Relaxed structures from a DFT study of the reaction Sn (second layer) + Ge (top layer) → Sn (top layer) + Ge (second layer) (direct exchange between the top two layers; the two bonded atoms swap places directly, with no adatom or vacancy to help) on Cl-covered Ge(001)-2×1

They can include metastable forms and reference structures, such as a clean host or a free molecule. Learned potentials proposed many of the starting structures, and made any amorphous part.

A slab (Cl16Ge111H32Sn), relaxed in r2SCAN+rVV10 with the first 64 atoms held:
160
Lattice="16.001 0 0 0 16.001 0 0 0 25" pbc="T T F"
H 2 0.829 6
H 6 0.829 6
H 10.001 0.829 6
H 14.001 0.829 6
H 2 3.171 6
H 6 3.171 6
H 10.001 3.171 6
H 14.001 3.171 6
H 2 4.829 6
H 6 4.829 6
H 10.001 4.829 6
H 14.001 4.829 6
H 2 7.171 6
H 6 7.171 6
H 10.001 7.171 6
H 14.001 7.171 6
H 2 8.83 6
H 6 8.83 6
H 10.001 8.83 6
H 14.001 8.83 6
H 2 11.172 6
H 6 11.172 6
H 10.001 11.172 6
H 14.001 11.172 6
H 2 12.83 6
H 6 12.83 6
H 10.001 12.83 6
H 14.001 12.83 6
H 2 15.172 6
H 6 15.172 6
H 10.001 15.172 6
H 14.001 15.172 6
Ge 2 2 7
Ge 6 2 7
Ge 10.001 2 7
Ge 14.001 2 7
Ge 2 6 7
Ge 6 6 7
Ge 10.001 6 7
Ge 14.001 6 7
Ge 2 10.001 7
Ge 6 10.001 7
Ge 10.001 10.001 7
Ge 14.001 10.001 7
Ge 2 14.001 7
Ge 6 14.001 7
Ge 10.001 14.001 7
Ge 14.001 14.001 7
Ge 0 2 8.414
Ge 4 2 8.414
Ge 8.001 2 8.414
Ge 12.001 2 8.414
Ge 0 6 8.414
Ge 4 6 8.414
Ge 8.001 6 8.414
Ge 12.001 6 8.414
Ge 0 10.001 8.414
Ge 4 10.001 8.414
Ge 8.001 10.001 8.414
Ge 12.001 10.001 8.414
Ge 0 14.001 8.414
Ge 4 14.001 8.414
Ge 8.001 14.001 8.414
Ge 12.001 14.001 8.414
Ge 4.027 0 9.821
Ge 7.973 0 9.822
Ge 12.032 0 9.82
Ge 15.975 0 9.822
Ge 4.025 3.998 9.82
Ge 7.979 4.001 9.825
Ge 12.026 4.001 9.825
Ge 15.974 3.999 9.82
Ge 4.028 8 9.825
Ge 7.972 8.001 9.824
Ge 12.024 8 9.828
Ge 15.971 8.001 9.823
Ge 4.025 12.002 9.82
Ge 7.979 12 9.825
Ge 12.027 11.999 9.825
Ge 15.974 12.002 9.82
Ge 2.001 0 11.16
Ge 10.005 0 11.153
Ge 1.999 4 11.159
Ge 10.003 4.011 11.173
Ge 1.998 8.001 11.159
Ge 9.994 8 11.17
Ge 1.999 12.002 11.159
Ge 10.003 11.991 11.173
Ge 5.998 0 11.306
Ge 14.004 0 11.307
Ge 5.998 3.993 11.299
Ge 14.004 3.998 11.306
Ge 6.003 8 11.313
Ge 14 8.001 11.312
Ge 5.998 12.008 11.299
Ge 14.004 12.003 11.306
Ge 2.001 2 12.535
Ge 10.005 1.998 12.532
Ge 1.995 6 12.534
Ge 1.995 10.002 12.534
Ge 2.001 14.001 12.535
Ge 10.005 14.004 12.532
Ge 9.992 6.011 12.562
Ge 9.992 9.99 12.562
Ge 5.999 1.997 12.762
Ge 14.004 1.999 12.763
Ge 5.992 5.986 12.754
Ge 14.005 5.995 12.763
Ge 5.992 10.015 12.754
Ge 14.005 10.006 12.763
Ge 5.998 14.004 12.762
Ge 14.004 14.002 12.763
Ge 0.091 1.999 14.078
Ge 3.911 2 14.079
Ge 8.091 1.975 14.069
Ge 11.916 1.998 14.075
Ge 8.06 5.937 14.086
Ge 0.089 6.001 14.085
Ge 3.91 5.994 14.069
Ge 11.923 6.003 14.084
Ge 0.089 9.999 14.085
Ge 3.909 10.007 14.068
Ge 11.923 9.998 14.084
Ge 8.06 10.063 14.085
Ge 0.091 14.001 14.078
Ge 3.911 14.001 14.079
Ge 8.091 14.025 14.069
Ge 11.916 14.004 14.076
Ge 0.74 0 15.334
Ge 3.261 0 15.334
Ge 8.747 -0.001 15.334
Ge 11.267 0 15.335
Ge 0.74 3.999 15.335
Ge 3.261 4.001 15.334
Ge 8.743 3.955 15.322
Ge 11.264 3.997 15.329
Ge 0.758 8 15.338
Ge 3.277 8.001 15.316
Ge 0.74 12.002 15.336
Ge 3.261 12.001 15.334
Ge 8.742 12.045 15.323
Ge 11.263 12.005 15.329
Ge 11.402 8.001 15.4
Sn 8.717 8 15.555
Cl 8.006 3.995 17.344
Cl 4.041 8.001 17.326
Cl 12.383 8.001 17.315
Cl 8.008 12.004 17.344
Cl 0.003 0 17.354
Cl 4 0 17.354
Cl 8 -0.001 17.35
Cl 12.007 0.001 17.353
Cl 4.006 4.006 17.351
Cl 11.982 4.002 17.356
Cl 15.997 3.996 17.353
Cl 0.102 8 17.384
Cl 4.005 11.996 17.351
Cl 11.981 11.999 17.357
Cl 15.998 12.004 17.354
Cl 7.93 7.999 17.744

A slab (Cl16Ge111H32Sn), relaxed in r2SCAN+rVV10 with the first 64 atoms held:
160
Lattice="16.001 0 0 0 16.001 0 0 0 25" pbc="T T F"
H 2 0.829 6
H 6 0.829 6
H 10.001 0.829 6
H 14.001 0.829 6
H 2 3.171 6
H 6 3.171 6
H 10.001 3.171 6
H 14.001 3.171 6
H 2 4.829 6
H 6 4.829 6
H 10.001 4.829 6
H 14.001 4.829 6
H 2 7.171 6
H 6 7.171 6
H 10.001 7.171 6
H 14.001 7.171 6
H 2 8.83 6
H 6 8.83 6
H 10.001 8.83 6
H 14.001 8.83 6
H 2 11.172 6
H 6 11.172 6
H 10.001 11.172 6
H 14.001 11.172 6
H 2 12.83 6
H 6 12.83 6
H 10.001 12.83 6
H 14.001 12.83 6
H 2 15.172 6
H 6 15.172 6
H 10.001 15.172 6
H 14.001 15.172 6
Ge 2 2 7
Ge 6 2 7
Ge 10.001 2 7
Ge 14.001 2 7
Ge 2 6 7
Ge 6 6 7
Ge 10.001 6 7
Ge 14.001 6 7
Ge 2 10.001 7
Ge 6 10.001 7
Ge 10.001 10.001 7
Ge 14.001 10.001 7
Ge 2 14.001 7
Ge 6 14.001 7
Ge 10.001 14.001 7
Ge 14.001 14.001 7
Ge 0 2 8.414
Ge 4 2 8.414
Ge 8.001 2 8.414
Ge 12.001 2 8.414
Ge 0 6 8.414
Ge 4 6 8.414
Ge 8.001 6 8.414
Ge 12.001 6 8.414
Ge 0 10.001 8.414
Ge 4 10.001 8.414
Ge 8.001 10.001 8.414
Ge 12.001 10.001 8.414
Ge 0 14.001 8.414
Ge 4 14.001 8.414
Ge 8.001 14.001 8.414
Ge 12.001 14.001 8.414
Ge 7.979 0.001 9.825
Ge 12.026 0.001 9.825
Ge 15.974 -0.001 9.82
Ge 4.028 4 9.825
Ge 7.972 4.001 9.824
Ge 12.024 4 9.828
Ge 15.971 4 9.822
Ge 4.025 8.002 9.82
Ge 7.979 8 9.825
Ge 12.026 7.999 9.825
Ge 15.974 8.002 9.82
Ge 4.027 12.001 9.821
Ge 7.973 12.001 9.822
Ge 12.032 12.001 9.82
Ge 15.975 12.001 9.822
Ge 4.025 15.999 9.82
Ge 1.998 -0.001 11.159
Ge 10.003 0.01 11.173
Ge 1.998 4 11.159
Ge 9.994 4 11.17
Ge 1.999 8.001 11.159
Ge 10.003 7.99 11.173
Ge 2.001 12.001 11.16
Ge 10.005 12.001 11.153
Ge 6.003 4 11.313
Ge 14 4 11.312
Ge 5.998 8.008 11.299
Ge 14.004 8.002 11.306
Ge 5.998 12.001 11.306
Ge 14.004 12.001 11.307
Ge 5.998 15.994 11.299
Ge 14.004 15.999 11.306
Ge 1.994 1.999 12.534
Ge 1.995 6.001 12.534
Ge 2.001 10.001 12.535
Ge 10.005 10.003 12.532
Ge 2.001 14.001 12.535
Ge 10.005 13.998 12.532
Ge 9.992 2.011 12.561
Ge 9.992 5.99 12.562
Ge 5.992 1.986 12.754
Ge 14.005 1.995 12.763
Ge 5.992 6.015 12.754
Ge 14.005 6.006 12.763
Ge 5.999 10.003 12.762
Ge 14.004 10.002 12.763
Ge 5.998 13.998 12.762
Ge 14.004 14 12.763
Ge 8.06 1.937 14.085
Ge 0.089 2.001 14.085
Ge 3.909 1.994 14.068
Ge 11.923 2.003 14.084
Ge 0.089 5.999 14.084
Ge 3.91 6.007 14.069
Ge 11.923 5.998 14.084
Ge 8.061 6.064 14.085
Ge 0.091 10.001 14.078
Ge 3.911 10.001 14.079
Ge 8.091 10.025 14.069
Ge 11.916 10.004 14.076
Ge 0.091 14 14.078
Ge 3.911 14.001 14.079
Ge 8.091 13.976 14.069
Ge 11.916 13.998 14.076
Ge 3.261 0 15.334
Ge 0.758 4 15.338
Ge 3.277 4.001 15.315
Ge 0.74 8.001 15.336
Ge 3.261 8.001 15.334
Ge 8.743 8.045 15.322
Ge 11.263 8.005 15.329
Ge 0.741 12 15.334
Ge 3.262 12.001 15.334
Ge 8.747 12 15.335
Ge 11.267 12.001 15.335
Ge 0.739 15.999 15.336
Ge 8.743 15.956 15.322
Ge 11.263 15.998 15.329
Ge 11.402 4.001 15.4
Sn 8.717 4 15.555
Cl 4.042 4.001 17.325
Cl 12.383 4.001 17.315
Cl 8.007 8.004 17.344
Cl 8.007 15.995 17.344
Cl 4.005 0.006 17.352
Cl 11.982 0.003 17.356
Cl 0.102 3.999 17.384
Cl 4.004 7.996 17.352
Cl 11.983 8 17.356
Cl 15.998 8.004 17.354
Cl 0.002 12 17.353
Cl 4 12.002 17.353
Cl 8.001 12 17.351
Cl 12.006 12.001 17.354
Cl 15.998 15.997 17.354
Cl 7.929 3.999 17.743

A slab (Cl16Ge111H32Sn), relaxed in r2SCAN+rVV10 with the first 64 atoms held:
160
Lattice="16.001 0 0 0 16.001 0 0 0 25" pbc="T T F"
H 2 0.829 6
H 6 0.829 6
H 10.001 0.829 6
H 14.001 0.829 6
H 2 3.171 6
H 6 3.171 6
H 10.001 3.171 6
H 14.001 3.171 6
H 2 4.829 6
H 6 4.829 6
H 10.001 4.829 6
H 14.001 4.829 6
H 2 7.171 6
H 6 7.171 6
H 10.001 7.171 6
H 14.001 7.171 6
H 2 8.83 6
H 6 8.83 6
H 10.001 8.83 6
H 14.001 8.83 6
H 2 11.172 6
H 6 11.172 6
H 10.001 11.172 6
H 14.001 11.172 6
H 2 12.83 6
H 6 12.83 6
H 10.001 12.83 6
H 14.001 12.83 6
H 2 15.172 6
H 6 15.172 6
H 10.001 15.172 6
H 14.001 15.172 6
Ge 2 2 7
Ge 6 2 7
Ge 10.001 2 7
Ge 14.001 2 7
Ge 2 6 7
Ge 6 6 7
Ge 10.001 6 7
Ge 14.001 6 7
Ge 2 10.001 7
Ge 6 10.001 7
Ge 10.001 10.001 7
Ge 14.001 10.001 7
Ge 2 14.001 7
Ge 6 14.001 7
Ge 10.001 14.001 7
Ge 14.001 14.001 7
Ge 0 2 8.414
Ge 4 2 8.414
Ge 8.001 2 8.414
Ge 12.001 2 8.414
Ge 0 6 8.414
Ge 4 6 8.414
Ge 8.001 6 8.414
Ge 12.001 6 8.414
Ge 0 10.001 8.414
Ge 4 10.001 8.414
Ge 8.001 10.001 8.414
Ge 12.001 10.001 8.414
Ge 0 14.001 8.414
Ge 4 14.001 8.414
Ge 8.001 14.001 8.414
Ge 12.001 14.001 8.414
Ge 4.034 0.002 9.825
Ge 7.979 0.001 9.825
Ge 12.032 0.001 9.821
Ge 15.98 -0.001 9.82
Ge 4.018 3.996 9.819
Ge 7.975 4.002 9.827
Ge 12.024 3.999 9.824
Ge 15.965 3.999 9.821
Ge 4.018 8.005 9.819
Ge 7.975 7.999 9.828
Ge 12.024 8.002 9.824
Ge 15.966 8.002 9.821
Ge 4.034 11.999 9.825
Ge 7.979 12 9.825
Ge 12.032 11.999 9.821
Ge 15.98 12.002 9.82
Ge 2.005 0 11.16
Ge 10.008 0.006 11.162
Ge 1.989 3.998 11.156
Ge 10.002 4.005 11.171
Ge 1.989 8.003 11.156
Ge 10.003 7.995 11.171
Ge 2.005 12.002 11.16
Ge 10.008 11.994 11.162
Ge 6.008 0.005 11.315
Ge 5.989 3.988 11.299
Ge 13.996 4.003 11.313
Ge 5.989 8.013 11.3
Ge 13.996 7.998 11.313
Ge 6.008 11.996 11.315
Ge 14.009 12.004 11.302
Ge 14.009 15.999 11.302
Ge 2.002 2 12.535
Ge 10.01 2.004 12.547
Ge 1.943 6.001 12.524
Ge 2.002 10.001 12.535
Ge 10.011 9.996 12.548
Ge 2.008 14.001 12.537
Ge 10.014 14 12.527
Ge 10.011 6 12.551
Ge 5.887 6.001 12.717
Ge 6.014 2.004 12.783
Ge 14.012 1.994 12.757
Ge 13.985 6 12.779
Ge 6.014 9.997 12.783
Ge 14.012 10.007 12.757
Ge 6.005 14.001 12.764
Ge 14.011 14.001 12.759
Ge 3.841 6 14.049
Ge 0.092 1.998 14.08
Ge 3.913 2 14.077
Ge 8.111 1.971 14.106
Ge 11.934 1.991 14.075
Ge 0.064 6 14.094
Ge 11.904 6.001 14.097
Ge 0.092 10.003 14.08
Ge 3.913 10.002 14.077
Ge 8.111 10.03 14.106
Ge 11.934 10.012 14.076
Ge 0.096 14 14.077
Ge 3.918 14.001 14.083
Ge 8.101 14.001 14.059
Ge 11.925 14.002 14.071
Sn 8 6.001 14.248
Ge 3.265 0.001 15.336
Ge 0.732 3.997 15.341
Ge 3.251 4 15.322
Ge 0.734 8.003 15.341
Ge 3.252 8.001 15.322
Ge 0.743 12.002 15.336
Ge 3.265 12 15.337
Ge 8.756 12.034 15.331
Ge 11.275 12.009 15.333
Ge 0.744 15.999 15.335
Ge 8.757 15.968 15.331
Ge 11.276 15.995 15.332
Ge 11.319 3.976 15.363
Ge 11.32 8.027 15.363
Ge 8.809 3.862 15.49
Ge 8.809 8.139 15.491
Cl 4.039 4.029 17.324
Cl 12.15 3.984 17.346
Cl 4.04 7.973 17.324
Cl 12.152 8.017 17.346
Cl 8.008 12.06 17.347
Cl 8.011 15.939 17.347
Cl 4.005 0.009 17.355
Cl 0.021 3.991 17.37
Cl 0.024 8.011 17.37
Cl 0.002 12.003 17.355
Cl 4.003 11.993 17.356
Cl 12.012 12.007 17.353
Cl 0.005 15.999 17.355
Cl 12.014 15.995 17.351
Cl 8.183 3.738 17.543
Cl 8.183 8.26 17.544
